DFT results

According to LAK on r2SCAN+rVV10 geometries, 2H-MoS$_2$ (P63/mmc) doped on the S site to P/(P + S) = 6.25% (2.3×10²¹ cm⁻³) (non-SOC calculation, bulk layered phase, ordered array of charge-neutral dopants, undoped lattice constants from r2SCAN+rVV10) (remark: not checked against measurements) has an energy of the conduction valley at K relative to the band edge (undoped host) of 0.039 eV and a change on doping in the energy of the conduction valley at K relative to the band edge of 0.038 eV.
According to HSE06 on r2SCAN+rVV10 geometries, 2H-MoS$_2$ (P63/mmc) substitutionally doped with niobium to 7.7×10²⁰ cm⁻³ (4.17% of the molybdenum sites) (non-SOC calculation, bulk layered phase, ordered array of charge-neutral dopants, undoped lattice constants from r2SCAN+rVV10) (remark: not checked against measurements) has an energy of the conduction valley at K relative to the band edge (undoped host) of 0.001 eV and a change on doping in the energy of the conduction valley at K relative to the band edge of 0.027 eV.